DFT-r2SCAN predicts that La on Zr's site next to interstitial H in monoclinic ZrO2 [P21/c] (charge 0) (remark: such values missed their lab check) has an initial-state shift in O 1s core-electron binding energy (ΔCEBE) from its perfect-crystal value, for a single atom 3.2 Å from the defect center of -0.10 eV, an initial-state shift in O 1s core-electron binding energy (ΔCEBE) from its perfect-crystal value, for a single atom 3.4 Å from the defect center of -0.24 eV, an initial-state shift in O 1s core-electron binding energy (ΔCEBE) from its perfect-crystal value, for a single atom 3.5 Å from the defect center of 0.07 eV, an initial-state shift in O 1s core-electron binding energy (ΔCEBE) from its perfect-crystal value, for a single atom 3.7 Å from the defect center of 0.00 eV, an initial-state shift in O 1s core-electron binding energy (ΔCEBE) from its perfect-crystal value, for a single atom 3.9 Å from the defect center of -0.18 eV and an initial-state shift in O 1s core-electron binding energy (ΔCEBE) from its perfect-crystal value, for a single atom 4.6 Å from the defect center of 0.18 eV. DFT-r2SCAN predicts that a tantalum–nitrogen defect pair (TaHf–NO) in ordered Hf0.5Zr0.5O2 [Pc] (polar orthorhombic phase, Hf and Zr in alternate (001) planes, charge +2, on the O site with 2 Hf at 2.04 to 2.13 Å and 1 Zr at 2.17 Å) (remark: such values missed their lab check) has an initial-state shift in O 1s core-electron binding energy (ΔCEBE) from its perfect-crystal value, for a single atom 1.4 Å from the defect center of 2.61 eV, an initial-state shift in O 1s core-electron binding energy (ΔCEBE) from its perfect-crystal value, for a single atom 2.1 Å from the defect center of 0.77 eV, an initial-state shift in O 1s core-electron binding energy (ΔCEBE) from its perfect-crystal value, for a single atom 2.2 Å from the defect center of 0.40 eV, an initial-state shift in O 1s core-electron binding energy (ΔCEBE) from its perfect-crystal value, for a single atom 2.5 Å from the defect center of 0.79 eV, an initial-state shift in O 1s core-electron binding energy (ΔCEBE) from its perfect-crystal value, for a single atom 2.7 Å from the defect center of 0.64 eV and an initial-state shift in O 1s core-electron binding energy (ΔCEBE) from its perfect-crystal value, for a single atom 3.0 Å from the defect center of 0.69 eV.